DFT results

amorphous SiO2 with 4.1 OH per nm², band of the antisymmetric C-H stretch of CH2 bonded to C and N (the lower in wavenumber of 2 such; one mode per cell) at the reacting site before the step (O)2Hf(NEtMe)2* + H2O → (O)2Hf(NEtMe)(OH)* + HNEtMe (earlier: Hf(NEtMe)4 binds at O-H and loses NEtMe as HNEtMe, then the grafted group loses NEtMe as HNEtMe to another O-H), 1.5 nm² cell by rev-vdW-DF2 (remark: one small patch, and a learned potential made the glass) => bond length averaged over the stretching bonds 1.112 Å
pristine Al(111) slab, band of the C-H stretch of CH3 bonded to N (mixed with the antisymmetric C-H stretch of CH3 bonded to N; the higher in wavenumber of 2 such; 2 modes per cell) at the reacting site after the step SiMe3(NMe2) → SiMe3* + NMe2*, 1.1 nm² cell by rev-vdW-DF2 (remark: the product may have lower forms) => bond length averaged over the stretching bonds 1.111 Å
(0001) surface of β-Si3N4 bearing 6.0 NH2 and 6.0 NH per square nanometer, band of the antisymmetric N-H stretch of NH2 bonded to Si (one mode per cell) at the reacting site before the step N-H* + N-Hf(NH2)3* → (N)2Hf(NH2)2* + NH3 (earlier: HfCl4 binds at N-H and loses Cl as HCl, then NH3 replaces the grafted group's Cl with NH2, releasing HCl (three times)), 1.5 nm² cell by r²SCAN+rVV10 => bond length averaged over the stretching bonds 1.013 Å, interatomic force constant along the bond axis, from the Cartesian Hessian 41.4 eV/Å²
hydroxylated α-Al2O3(0001) with a bridging OH density of 15.3 nm⁻², band of the antisymmetric Al-O stretch of O bonded to two Al and Hf (mixed with the skeletal bend at Hf bonded to Cl and three O; 3 modes per cell) at the reacting site after the step O-H* + (O)2HfCl2* → (O)3HfCl* + HCl (earlier: HfCl4 binds at O-H and loses Cl as HCl, then the grafted group loses Cl as HCl to another O-H), 1.4 nm² cell by rev-vdW-DF2 (remark: the product may have lower forms) => bond length averaged over the stretching bonds 1.831 Å
pristine InAs(110), band of the C-H stretch of CH3 bonded to N (the higher in wavenumber of 2 such; 2 modes per cell) at the reacting site after the step SiMe3(NMe2) → SiMe3* + NMe2*, 1.6 nm² cell by r²SCAN+rVV10 (remark: the product may have lower forms) => bond length averaged over the stretching bonds 1.103 Å, interatomic force constant along the bond axis, from the Cartesian Hessian 26.8 eV/Å²
pristine Mo(110) slab, band of the antisymmetric Mo-C stretch of C bonded to three Mo and O (mixed with the skeletal bend at C bonded to three Mo and O; one mode per cell) at the reacting site after the step W(CO)6 → W(CO)5* + CO*, 1.1 nm² cell by rev-vdW-DF2 (remark: the product may have lower forms) => bond length averaged over the stretching bonds 2.313 Å
hydroxylated monoclinic HfO2(-111), with 2.3 terminal OH and 2.3 bridging OH per nm², band of the symmetric Mo-F stretch of F bonded to Mo (one mode per cell) at the reacting site after the step O-H* + MoF6 → O-MoF5* + HF, 1.3 nm² cell by rev-vdW-DF2 (remark: other bonds also changed, which the equation doesn't show; the product may have lower forms) => bond length averaged over the stretching bonds 1.855 Å
pristine Ru(0001) slab, band of the symmetric C-H stretch of CH3 bonded to Pt (3 modes per cell) at the reacting site after the step Pt(MeCp)Me3 → C9H15Pt* + H* (Pt(MeCp)Me3 dissociates at a C-H bond of the ring's methyl), 1.0 nm² cell by rev-vdW-DF2 (remark: the product may have lower forms) => bond length averaged over the stretching bonds 1.101 Å
bare Ge(001)-2×1, band of the antisymmetric P-H stretch of PH2 bonded to Ge (one mode per cell) at the reacting site after the step PH3(g) → PH2* + H* (at the two atoms of one dimer (bare Ge and bare Ge)), 2.6 nm² cell by r²SCAN+rVV10 (remark: the product may have lower forms) => bond length averaged over the stretching bonds 1.424 Å, interatomic force constant along the bond axis, from the Cartesian Hessian 19.5 eV/Å²
pristine Cu(110) slab, band of the antisymmetric C-H stretch of CH3 bonded to N (4 modes per cell) at the reacting site after the step SiMe3(NMe2) → SiMe3* + NMe2*, 1.1 nm² cell by rev-vdW-DF2 (remark: the product may have lower forms) => bond length averaged over the stretching bonds 1.107 Å
a-InGaZnO4 terminated by OH at an areal density of 6.9 nm⁻², band of the Ga-O stretch of O bonded to Ga and Si (one mode per cell) at the reacting site after the step O-SiH2(NHtBu)* + H2O → O-SiH2(OH)* + tBuNH2 (earlier: SiH2(NHtBu)2 binds at O-H and loses NHtBu as tBuNH2), 1.2 nm² cell by r²SCAN+rVV10 (remark: one small patch, and a learned potential made the glass; the product may have lower forms) => bond length averaged over the stretching bonds 1.804 Å, interatomic force constant along the bond axis, from the Cartesian Hessian 16.8 eV/Å², contrib. of named motion to band 66 %
GaN(10-10) slab with a single H adsorbed on every top-layer N and a single NH2 on every top-layer Ga, band of the Hf-N stretch of NH bonded to Ga and Hf (mixed with the Ga-N stretch of NH bonded to Ga and Hf; one mode per cell) at the reacting site after the step N-H* + HfCl4 → N-HfCl3* + HCl, 1.0 nm² cell by rev-vdW-DF2 (remark: the product may have lower forms) => bond length averaged over the stretching bonds 1.957 Å
bare Rh(111), band of the C-H stretch of CH3 bonded to N (the lower in wavenumber of 2 such; 2 modes per cell) at the reacting site after the step SiMe3(NMe2) → SiMe3* + NMe2*, 1.0 nm² cell by r²SCAN+rVV10 (remark: the product may have lower forms) => bond length averaged over the stretching bonds 1.107 Å, interatomic force constant along the bond axis, from the Cartesian Hessian 25.5 eV/Å²
bare Si(001)-2×1, band of the antisymmetric Si-C stretch of C bonded to four Si (the higher in wavenumber of 2 such; one mode per cell) at the reacting site after the step Si2H6(g) → Si2H5* + H* (at the two atoms of one dimer (bare Si and bare C)), 2.4 nm² cell by r²SCAN+rVV10 (remark: the product may have lower forms) => bond length averaged over the stretching bonds 1.950 Å, interatomic force constant along the bond axis, from the Cartesian Hessian 7.8 eV/Å²
Si0.5Ge0.5(100), with OH on each dimer's Si and H on its Ge, on alternate sides of the row, band of the Si-O stretch of OH bonded to Si (mixed with the bend of OH bonded to Si; motion of the slab's own bonds; the higher in wavenumber of 2 such; one mode per cell) at the reacting site before the step O-H* + Hf(NMe2)4 → O-Hf(NMe2)3* + HNMe2, 1.2 nm² cell by PBEsol (remark: one random arrangement of the alloy) => bond length averaged over the stretching bonds 1.670 Å
AlN(10-10) slab with a single H adsorbed on every top-layer N and a single OH on every top-layer Al, band of the Al-O stretch of OH bonded to Al (mixed with the bend of OH bonded to Al; motion of the slab's own bonds; 4 modes per cell) at the reacting site before the step O-H* + MoO2Cl2 → O-MoO2Cl* + HCl, 0.9 nm² cell by PBEsol => bond length averaged over the stretching bonds 1.749 Å